Relaxed structures from a DFT study of the aqueous half-reaction [TiF2(OH)2(H2O)2] + e⁻ ⇌ [TiF2(OH)2(H2O)2]⁻

They can include metastable forms and fragments. Learned potentials proposed many of the starting structures.

A dissolved species (2 F, 6 H, 4 O and 1 Ti atoms, charge -1, doublet), relaxed in B3LYP-D4 in a continuum of water:
13
pbc="F F F"
Ti 0.211 0.407 -0.307
F -0.629 -0.71 -1.616
F 0.64 0.952 1.479
O -1.951 0.342 0.611
O 2.029 0.476 -1.085
O 0.69 -1.698 0.621
O -0.283 2.172 -1.05
H 0.605 -1.719 1.588
H 2.583 -0.294 -0.888
H 0.417 2.603 -1.562
H -2.456 -0.437 0.327
H -1.946 0.297 1.58
H 0.092 -2.392 0.301

A dissolved species (2 F, 4 H, 3 O and 1 Ti atoms, charge -1, doublet), relaxed in B3LYP-D4 in a continuum of water:
10
pbc="F F F"
Ti -0.469 0.405 0.016
F -1.745 1.206 -1.226
F -1.125 1.326 1.52
O 1.018 -0.549 1.382
O -0.973 -1.425 -0.419
O 1.096 0.992 -0.981
H -1.617 -1.511 -1.138
H 0.904 1.434 -1.821
H 1.952 -0.364 1.192
H 0.96 -1.514 1.475

A dissolved species (2 F, 2 H, 2 O and 1 Ti atoms, charge -1, doublet), relaxed in B3LYP-D4 in a continuum of water:
7
pbc="F F F"
Ti 0.45 -0.208 0.14
F 1.33 -0.111 1.812
F 1.586 -1.277 -0.929
O -1.303 -0.874 0.529
O 0.192 1.402 -0.863
H -1.918 -0.278 0.986
H -0.337 1.346 -1.675

A dissolved species (2 F, 6 H, 4 O and 1 Ti atoms, charge -1, doublet), relaxed in B3LYP-D4 in a continuum of water:
13
pbc="F F F"
Ti 0.585 0.155 0.177
F 0.231 -1.421 1.207
F 0.144 1.514 -1.098
O -0.312 -1.197 -1.522
O 1.346 1.3 1.601
O -1.566 0.696 0.952
O 2.401 -0.295 -0.466
H -0.866 -1.916 -1.179
H -0.886 -0.704 -2.129
H 0.688 1.725 2.171
H -2.06 -0.083 1.25
H -2.125 1.105 0.272
H 2.422 -0.879 -1.238

A dissolved species (2 F, 4 H, 3 O and 1 Ti atoms, charge -1, doublet), relaxed in B3LYP-D4 in a continuum of water:
10
pbc="F F F"
Ti -0.608 0.351 0.503
F -2.252 -0.511 0.154
F -1.391 1.536 1.84
O 0.236 -1.054 -1.031
O 0.65 -0.454 1.758
O 0.199 1.818 -0.469
H 0.649 1.609 -1.301
H 0.141 -0.807 -1.965
H 1.211 -1.176 1.44
H 1.166 -1.312 -0.928

A dissolved species (2 F, 6 H, 4 O and 1 Ti atoms, charge -1, doublet), relaxed in B3LYP-D4 in a continuum of water:
13
pbc="F F F"
Ti 0.884 -0.145 -0.333
F 1.644 -1.348 -1.683
F 2.62 0.669 0.082
O -1.234 -0.995 -0.87
O 0.847 -1.493 1.076
O -0.047 1.181 1.353
O 0.306 1.295 -1.517
H -1.953 -0.35 -0.779
H -1.49 -1.737 -0.3
H 0.219 -1.464 1.811
H -0.338 2.043 1.015
H -0.837 0.795 1.764
H -0.621 1.548 -1.62

A dissolved species (2 F, 4 H, 3 O and 1 Ti atoms, charge -1, doublet), relaxed in B3LYP-D4 in a continuum of water:
10
pbc="F F F"
Ti -0.286 0.177 -0.796
F 1.116 0.849 -1.863
F -1.586 0.307 -2.247
O -1.396 1.216 0.411
O 1.232 0.048 0.845
O -0.576 -1.736 -0.569
H -1.047 1.411 1.293
H 1.349 -0.792 1.317
H -0.033 -2.212 0.077
H 1.227 0.732 1.533

A dissolved species with 12 outer waters (2 F, 30 H, 16 O and 1 Ti atoms, charge -1, doublet), relaxed in B3LYP-D4 in a continuum of water:
49
pbc="F F F"
Ti 0.127 -0.258 0.117
F -0.124 -1.937 1.077
F -0.091 1.172 -1.129
O -0.6 -1.484 -1.761
O 0.605 0.868 1.699
O -2.058 0.072 0.651
O 2.044 -0.603 -0.338
H -0.969 -2.354 -1.498
H -1.346 -0.98 -2.184
H -0.187 1.164 2.174
H -2.638 -0.714 0.49
H -2.477 0.794 0.122
H 2.148 -1.007 -1.22
O 3.747 1.517 -0.257
H 3.275 2.15 0.322
H 3.127 0.741 -0.303
O -3.254 1.936 -0.96
H -4.205 2.044 -0.812
H -2.86 2.844 -0.856
O -2.129 4.383 -0.633
H -1.147 4.227 -0.647
H -2.32 4.714 0.258
O -1.51 -3.69 -0.335
H -0.933 -3.252 0.332
H -1.322 -4.64 -0.292
O -2.565 0.022 -2.868
H -3.384 -0.444 -3.093
H -2.835 0.724 -2.232
O 2.036 -0.228 3.744
H 1.541 0.188 2.992
H 1.996 -1.184 3.536
O 0.499 3.757 -0.857
H 1.032 3.72 -0.031
H 0.315 2.806 -1.038
O 1.814 -1.716 -3.072
H 0.897 -1.701 -2.712
H 2.039 -2.656 -3.14
O 2.016 3.069 1.361
H 1.484 2.234 1.55
H 2.193 3.478 2.221
O -3.689 -2.091 0.159
H -4.158 -1.922 -0.673
H -3.026 -2.785 -0.06
O 1.836 -2.916 2.728
H 1.075 -2.639 2.176
H 2.614 -2.685 2.167
O 3.828 -1.979 1.052
H 3.165 -1.423 0.539
H 4.371 -1.337 1.534

A dissolved species with 12 outer waters (2 F, 30 H, 16 O and 1 Ti atoms, charge -1, doublet), relaxed in B3LYP-D4 in a continuum of water:
49
pbc="F F F"
Ti 0.151 -0.342 -0.186
F 0.226 -2.065 0.632
F -0.363 1.289 -1.116
O -0.757 -1.468 -2.008
O 0.772 0.591 1.489
O -2.035 -0.343 0.528
O 1.973 -0.35 -1.015
H -1.281 -2.254 -1.699
H -1.421 -0.918 -2.5
H 0.361 1.469 1.61
H -2.261 -0.553 1.467
H -2.58 0.413 0.243
H 2.002 -0.846 -1.854
O 0.086 3.418 1.619
H -0.492 3.61 0.865
H 1.004 3.518 1.263
O 0.13 -0.696 3.704
H 0.394 -0.192 2.871
H 0.296 -0.084 4.436
O -2.428 -1.225 3.064
H -1.524 -1.011 3.425
H -3.068 -0.839 3.679
O -1.776 -3.551 1.555
H -2.229 -2.896 2.124
H -0.964 -3.066 1.28
O 4.372 -0.471 0.089
H 3.472 -0.441 -0.359
H 4.971 -0.011 -0.517
O -2.741 -0.069 -3.26
H -2.475 0.391 -4.07
H -2.938 0.647 -2.612
O 2.201 2.242 -1.749
H 2.252 1.279 -1.495
H 1.237 2.37 -1.764
O 1.529 -1.988 -3.444
H 1.516 -1.445 -4.246
H 0.643 -1.853 -3.032
O 2.7 3.483 0.695
H 3.014 2.718 1.236
H 2.572 3.09 -0.203
O -2.322 -3.543 -1.157
H -3.237 -3.294 -1.357
H -2.27 -3.561 -0.17
O -2.943 1.734 -1.173
H -3.267 2.647 -1.166
H -1.957 1.786 -1.17
O 3.297 1.159 2.097
H 2.348 0.901 1.899
H 3.812 0.621 1.454
